First-principles data

DFT-LDA gives a (101)-oriented surface of tetragonal ScNi2Cu4 in I4/mmm (7.4 Å film) a work function of 5.00 eV.
HSE predicts that a (11-20)-oriented surface of niobium gallium carbide MAX phase (4.7 Å film) has a work function of 3.61 eV.
HSE predicts that a (001)-oriented surface of tetragonal Y2ZrAs3 in I4/mmm (16.8 Å film) has a work function of 3.20 eV.
SG4 gives a (100)-oriented surface of tetragonal Ni6SiS2 in I4mm (5.2 Å film) a work function of 4.72 eV.
r²SCAN gives a (110)-oriented surface of tetragonal ordered Fe2Ga0.5Al2.5 in P4/mmm (6.2 Å film) (remark: doubtful) a work function of 4.45 eV.
HSE predicts that a (101) film of WGe2 (tungsten digermanide) (about 12 Å thick, with As for the outermost Ge) has a work function of 4.83 eV.
GGA-PBEsol predicts that a (001)-oriented surface of orthorhombic Rh6Zn5B in Immm (18.4 Å film) has a work function of 4.79 eV.
mBEEF gives a (110)-oriented surface of Z-phase NbCrN (8.5 Å film) a work function of 3.75 eV.
r²SCAN predicts that a (001)-oriented surface of orthorhombic Ti3MoC3 in Cmcm (6.4 Å film) has a work function of 4.08 eV.
OFR2 gives a (100)-oriented surface of tetragonal SrPd2InSi in P4/nmm (8.7 Å film) a work function of 3.55 eV.
OFR2 predicts that the (101) surface of Ti3FeRh2 in P4/mmm (11.2 Å film) has a work function of 3.54 eV.
vdW-DF2 predicts that a (010)-oriented surface of orthorhombic Sc3Rh in Pnma (8.4 Å film) has a work function of 2.33 eV.
GGA-PBEsol predicts that the (11-20) surface of VB3 in R-3m (7.3 Å film) has a work function of 4.88 eV.
WC gives a (100)-oriented surface of tetragonal AgCu2Al4 in I4mm (5.5 Å film) (remark: doubtful: the cells may differ in a second way, such as a distortion that only some of them made, so their differences needn't come from the stated change) a work function of 3.90 eV.
GGA-PBEsol predicts that a (001)-oriented surface of orthorhombic BaCa2Sn in Cmcm (9.0 Å film) has a work function of 2.45 eV.
v2-sregTM predicts that a sheet of tetragonal Ni5SiSe2 in I4/mmm (3 layers) has a work function of 4.73 eV.